{"compound": "MnZnGe", "space_group": "P4/nmm, tetragonal", "method": "LDA", "remark": "not the ground state; doubtful: it includes the strain energy of another functional's geometry", "formation energy per atom [eV per atom]": 0.0}
{"compound": "Zr3TiS8", "space_group": "R-3m", "system": "at 2 GPa", "method": "PET-MAD-S 1.6+D3(BJ) (machine-learned potential)", "cell volume per atom [Å³ per atom]": 21}
{"compound": "ScAl3O6", "space_group": "R-3, rhombohedral", "method": "PBEsol", "single-crystal elastic constant C33 [GPa]": 296.3, "single-crystal elastic constant C44 [GPa]": 110.2, "VRH Poisson's ratio": 0.323, "polycrystalline longitudinal elastic wave velocity v_l [km/s]": 9.164, "isotropic aggregate V_S [km/s]": 4.688, "Debye temperature from elastic constants [K]": 733.3}
{"compound": "Ti2SrBaO6", "space_group": "Imm2, orthorhombic", "method": "r2SCAN", "a-axis lattice constant [Å]": 5.614, "unit-cell edge length b [Å]": 7.898, "c [Å]": 5.626, "crystallographic density D_x [g/cm³]": 5.547, "average nearest-neighbor distance ⟨d_NN⟩ [Å]": 2.080}
{"compound": "AgYBa2O4", "space_group": "P4/mmm, tetragonal", "method": "HSE06", "computed smallest direct gap [eV]": 3.305}
{"compound": "CrTi5N6", "space_group": "C2/m, monoclinic", "method": "SevenNet-0 (machine-learned potential)", "remark": "not the ground state", "formation energy per atom [eV per atom]": -1.5}
{"compound": "TlAuSc2", "space_group": "P4/mmm, tetragonal", "method": "r2SCAN+SOC", "formation energy per atom [eV per atom]": -0.7}
{"compound": "CoPbS2", "space_group": "P4/nmm, tetragonal", "system": "spins ferromagnetic", "method": "PBEsol", "remark": "doubtful", "net spin moment [Bohr magnetons per atom]": 0.0}
{"compound": "Al3Cu4", "space_group": "R3, rhombohedral", "method": "HSE06", "formation energy per atom [eV per atom]": -0.1}
{"compound": "Ga2Co4TaMg", "space_group": "P4/mmm, tetragonal", "method": "r2SCAN", "N(E) within ~0.2 eV of E_F [states/eV per atom]": 0.492, "degree of spin polarisation around E_F [%]": 46.95, "maximum atom-resolved spin moment [μB]": 0.556}
{"compound": "Zn2Al", "space_group": "C2/c", "method": "PBEsol", "cell volume per atom [Å³ per atom]": 15}
{"compound": "AgAlF6", "space_group": "R-3, rhombohedral", "system": "-3% uniaxial strain along [0001]", "method": "AM05", "strain energy E_s [meV atom⁻¹]": 1.974, "longitudinal stress in uniaxial tension (+) or compression (−) [GPa]": -1.699}